At the r2SCAN+rVV10 level, the reaction Si-O-H* + InMe3 → Si-O-InMe2* + CH4 (next cycle's ligand exchange; following O-H* + SiCl4 → O-SiCl3* + HCl and then O-SiCl3* + H2O → O-SiCl2(OH)* + HCl and then O-SiCl2(OH)* + H2O → O-SiCl(OH)2* + HCl and then O-SiCl(OH)2* + H2O → O-Si(OH)3* + HCl; the grafted Si is bonded to one O of the surface) on (101) surface of α-cristobalite SiO2 with 4.9 Q³ silanols per nm² (simulation box cross-sectional area: 1.63 nm2) shows a highest occupied orbital energy E_HOMO of the reacted slab (vacuum level at zero, any gaseous product desorbed) of -6.76 eV, a slab ε_LUMO referenced to the vacuum level (after the step, any evolved gas removed) of -1.71 eV and a change in slab dipole per cell along the outward normal from before to after the step, once any volatile product has left of -0.19 e Å.
At the r2SCAN+rVV10 level, the etch step (*N)SiF3 + HF(g) + HF(g) → *NH + HF(g) + SiF4(g) (HF breaking the last Si-N back bond, with a second HF as the proton's relay; once the site has reacted with 2 HF; the site also has a dative bond to *NH2) on β-Si3N4(10-10) surface with 4.5 NH2 groups and 4.5 NH groups per nm² (simulation box with 1.32 nm² in-plane area) shows a slab HOMO energy vs. vacuum before the reaction step of -4.98 eV, an energy of the lowest unoccupied state of the initial slab, referenced to vacuum of -0.89 eV, a top of the slab's occupied states relative to vacuum at the end of the step, with any evolved gas removed of -4.73 eV and a position of the slab's lowest empty electronic level after the step and loss of any gaseous product (vacuum level set to zero) of -0.75 eV.